Task: estimate the r2SCAN result for a Ga atom (bonded to 4 O; to 5 O without the defect; 3.95 Å from the defect) at an O vacancy (charge 0; the missing O was bonded to 3 Ga; nearest metals Ga at 1.7 Å, Ga at 1.9 Å, Ga at 3.1 Å, Ga at 3.2 Å and Ga at 3.7 Å) in Ga2O3 with an amorphous structure (remark: not checked against measurements; a learned potential made the glass; includes a lasting rearrangement of the glass; with the core hole its sign may differ).
Answer: initial-state Ga 1s binding energy relative to the average for gallium in the defect-free film 0.19 eV and initial-state Ga 1s core-level binding energy shift relative to the same atom in the defect-free structure -0.11 eV

Q: What does RPBE//rev-vdW-DF2 give for the reaction Mo(OH)* → Mo* + OH* on Si-terminated hexagonal MoSi2(10-11) (remark: this method puts whole depositions too far uphill)?
A: The energy of reaction with all species adsorbed separately is 0.60 eV.